Simulation summary

| crystal | space group | functional | remark | result |
|---|---|---|---|---|
| Ca3Co2O4Br2 | Immm, No. 71 | r²SCAN+rVV10 | the magnetic order is undecided | magnetic moment 0.00 μB/atom |
| Cs2CrCl4 (cesium chromium chloride) | C2/c, No. 15 | r²SCAN+U | - | largest atomic moment 3.41 μB; magnetisation 0.00 T; lead of parallel spins over the best other order -55 meV per magnetic atom |
| B35 CoSn | - | r2SCAN | - | shear modulus 82 GPa; Young's modulus 206 GPa |
| RbBePO4 | P63, No. 173 | r²SCAN+rVV10 | - | bulk modulus 86 GPa |